| formula | system | theory | remark | C_Q(⁶⁷Zn) [MHz] |
|---|---|---|---|---|
| a-InGaZnO4 obtained at a quenching rate of 3 K ps⁻¹ | Zn atom (bonded to 4 O; 2.19 Å from the defect) at interstitial H (charge -1; as a hydroxyl; nearest metals Zn at 2.2 Å, In at 2.6 Å, Ga at 2.6 Å, In at 2.7 Å and In at 2.8 Å) | LAK on r2SCAN geometries | such values missed their lab check; a learned potential made the glass; metals trap two of the electrons, and in HSE06 such forms are almost never as stable as charge +1; includes a lasting rearrangement of the glass | 20.2 |